Calculated properties

rev-vdW-DF2 run on SiH2Cl2 adsorbed on Ni-terminated δ-Ni2Si(100) (axes b < a < c) precovered with 22.9 Ni per nm², 1.05 nm² cell (remark: an adsorbed state may be short-lived; it may split as it lands) finished: adsorbate net charge from Bader charge analysis = 0.02 e, work function shift upon adsorption = -0.84 eV, highest harmonic vibrational frequency of the adsorbate = 2217 cm⁻¹
DFT (r2SCAN) run on titanium(III) nitride (TiN) [Fm3̄m], unsupported 1.06-nm-thick nanosheet with (100) faces, made, 5 atomic layers, with 5.6 F atoms/nm² adsorbed in an ordered layer on the top face, 300 K, current along [011] (remark: not checked against measurements) finished: ballistic conductance per unit width G/W = 15.4 G₀/nm, ballistic conductance per unit area = 1.12 ×10¹⁵ S/m², ballistic conductance per unit area relative to bulk = 0.895, σ/σ_bulk (same constant τ) = 0.785, ballistic conductance relative to the clean film along the same crystal direction = 0.879
ωB97M-V//r2SCAN+rVV10 run on clean (001) surface of anatase TiO₂, etch step *TiCl2 + HCl(g) → *TiCl2-Cl + H (on 1 O) (HCl splitting its H-Cl bond; once the site has reacted with 2 HCl), 1.28 nm² cell (remark: not checked against measurements; the reference surface relaxed to a lower form; the surface is metastable, as it has a lower form) finished: intrinsic activation energy (relative to the adsorbed reactant) = 0.18 eV, E_TS relative to the separated reactants = -0.10 eV, reverse barrier = 0.68 eV, overall activation barrier (maximum energy increase from any state to a subsequent one) = 0.18 eV
PBEsol on HSE06 geometries run on monoclinic ZrO2 [P21/c], La on Zr's site next to Ta on Zr's site, charge +1, spin 1/2, about C1 symmetry, nucleus: Zr with 7 O at 2.03 to 2.27 Å, 2.27 Å from the atom with the most spin (remark: hardly checked against measurements for such a metal; a lower, rearranged state exists; the isotropic part lacks core polarization) finished: Zr-91 spin-dipolar hyperfine constant A_dip (A∥ = A_iso + 2A_dip) = 0.23 MHz
HSE06 ΔSCF on r2SCAN+rVV10 geometries run on Ge(100)-(2×1) slab with one OH at the same end of every dimer in a row and one H at the opposite end, Cl atom (bonded to Ge of the surface; accepting an H bond from O) of reacted ZrCl4 (split into Cl3HOZr (with OH from the slab, on O) and Cl (on Ge)), coverage 0.78 per nm² (remark: not checked against measurements; other products may be lower) finished: E_B(Cl 2p3/2) − E_B(Cl 2p3/2, Cl bonded to Zr in ZrCl₄ gas) = -2.59 eV
r2SCAN ΔSCF on r2SCAN+rVV10 geometries run on (0001) surface of β-Si₃N₄ with OH and NH coverages of 6.0 and 6.0 nm⁻², Al atom (bonded to 2 C and Cl, and to O of the surface) of intact adsorbed AlMe2Cl, coverage 0.67 per nm² (remark: its lab check passed, but had no case like this; the surface is metastable, as it has a lower form; its calibration, in a metal, may not carry over; a bond of the surface opens) finished: BE(Al 2p3/2) relative to E_vac of the surface prior to adsorption (single-line experimental calibration) = 78.04 eV
rev-vdW-DF2 run on ScCp2Cl adsorbed on Al/Sc-terminated Al3Sc(111) precovered with 5.4 C2H5 per nm², 2.03 nm² cell finished: d_max(Sc-C) within the adsorbate = 2.50 Å, r_max(C–C), adsorbate-internal bonds = 1.42 Å, intra-adsorbate Sc–Cl bond length = 2.41 Å
HISS run on Zn on Hf's site near the interface of amorphous HfO2 on amorphous InGaZn4O7, 2.5 Å into the amorphous HfO2 from interface 1, at a site bonded to 7 O (remark: one site in one model; shallow levels aren't counted) finished: most stable defect charge state with the Fermi energy at the amorphous InGaZn₄O₇ valence-band edge = 2 e, stable charge state at the CBM of amorphous InGaZn₄O₇ = -2 e
PW6B95-D3(BJ)//ωB97X-D3(BJ) run on the gas-phase abstraction TiF4 + GeH3 → TiF3 + GeH3F (remark: the same calculation in ωB97M-V missed its lab check on activation energies) finished: Δ‡H at 298 K (doublet PES, referenced to separated reactants) = 28.7 kJ/mol
PBEsol on HSE06 geometries run on diamond cubic elemental silicon, substitutional bismuth impurity next to a vacancy, charge -1, spin 1, about C3v symmetry finished: spin population summed over all Bi atoms = 0.03 electrons, spin population summed over all Si atoms = 1.97 electrons
r2SCAN with half a core hole run on amorphous indium zinc oxide with an atomic In:Zn ratio of 1:5, O atom (neighbours Zn at 1.98 Å (which has 4 O), Zn at 2.00 Å (4 O), In at 2.08 Å (5 O), In at 2.29 Å (6 O)), defect-free, quenched sample 5, 1 eV broadening, energy scale calibrated to ZnO's measured peak (remark: not checked against measurements; a learned potential made the glass) finished: O K-edge XAS peak cross-section (1st of 2 peaks) = 0.85 Mb, maximum cross-section σ_max of O K-edge absorption peak 2 of 2 = 1.26 Mb
hybrid DFT (HSE06) run on isolated Pt adatom on an unsupported 1T-ZrS₂ monolayer (remark: such sites, shapes and spins missed their lab check) finished: vertical height of Pt above the outermost atomic layer of the monolayer, charge state +1 = 0.54 Å, Bader net charge on platinum in charge state +1 = -0.03 e, overall spin moment when the charge is 0 = 0.0 μB, distance from Pt to the nearest S atom, charge state q = 0 = 2.33 Å, vertical height of Pt above the outermost atomic layer of the monolayer, charge state 0 = 0.53 Å, Bader net charge on platinum in charge state 0 = -0.20 e